Calculated properties

| crystal | symmetry | method | calculated band gap [eV] |
|---|---|---|---|
| LiCa3OsO6 | R-3c, no. 167 | r2SCAN | 1.47 |
| CuMnSiO4 | F222, no. 22 | r²SCAN+U | 0.83 |
| CsMoO3F | P-42_1m, no. 113 | HSE06 with spin-orbit coupling | 2.91 |
| Na3BO3 | P6_3/m, no. 176 | HSE06 | 4.45 |
| ScPS4 | C2/c, no. 15 | HSE06 | 3.04 |
| K4Mg2OsTaO6F6 | I4/mmm, no. 139 | r²SCAN+rVV10 | 0.31 |
| Li2Se2O7 | P-1, no. 2 | GW (G0W0@r²SCAN) | 7.35 |
| Be5SiC2N2 | Pmmn, no. 59 | HSE06 | 1.83 |